With WC, we obtain for GaAlAsSb (Pmm2) a calculated E_g^dir of 0.426 eV.
With HISS, we obtain for the (001) surface plane of CaCo4In6 intermetallic (I-42m, no. 121) (14.3 Å film) a near-Fermi-level density of states (DOS, window half-width ≈ 0.2 eV) of 0.360 states/eV per atom, a spin polarization near E_F of 12.38 % and a largest local magnetic moment (spin contribution) of 1.932 μB.